[r2SCAN, from the elastic constants] HoLaO2Te (No. 107): longitudinal sound speed of a polycrystal = 4.07 km/s, shear sound speed of a polycrystal = 2.09 km/s, Debye temperature from the elastic constants = 242 K
[r2SCAN, from the elastic constants] PbPd (No. 194): longitudinal sound speed of a polycrystal = 3.24 km/s, shear sound speed of a polycrystal = 1.41 km/s, Debye temperature from the elastic constants = 164 K
[r2SCAN, from the elastic constants] PtSSi (No. 198): longitudinal sound speed of a polycrystal = 5.71 km/s, shear sound speed of a polycrystal = 3.27 km/s, Debye temperature from the elastic constants = 424 K